- NbNiSi in Imma: SevenNet-l3i5 (machine-learned potential) E_form -0.63 eV per atom
- Ti2Se in P63/mmc: MS-PBEl DOS near E_F (about ±0.2 eV) 0.645 states/eV per atom